Computed values

With r2SCAN+U, we obtain for CoSnO3 (space group R3c) a ΔHf of -1.7 eV per atom. With DFT (r2SCAN), we obtain for tetragonal Au2HgF8 (space group P4/mcc, tetragonal) a ΔHf of -1.3 eV per atom. With DFT (r2SCAN), we obtain for FeB-type hafnium monosilicide a ΔHf of -0.9 eV per atom. When HfSi (Pnma) is measured, the formation enthalpy is -34 kcal/mol (298 K, listed as formation energy). Calculations on cubic Cu3CaBa4O9 (space group Pm-3n, cubic) with DFT (r2SCAN) yield a ΔHf of -2.1 eV per atom. Calculations on orthorhombic CuNd2RbS4 (space group Cmcm, orthorhombic) with DFT (r2SCAN) yield a ΔHf of -1.9 eV per atom. Calculations on tetragonal RhNiCuF6 (space group P4_2nm, tetragonal) with r2SCAN+U yield a ΔHf of -1.8 eV per atom. With DFT (r2SCAN), we obtain for CoMo2S4 (space group C2/c) a ΔHf of -0.8 eV per atom. Calculations on tetragonal ThGeSe (space group I4/mmm, tetragonal) with DFT (r2SCAN) yield a ΔHf of -1.4 eV per atom.